First-principles data

Calculations on monolayer H-MoTe2 on a polar monolayer of α-In2Se3 (2×2 on √3×√3 cells, rotated by 30°, the polar layer strained to fit) with r2SCAN+rVV10 (remark: not checked against measurements) yield a magnitude of the electrostatic potential step across a lone α-In2Se3 layer on this lattice of 1.337 V.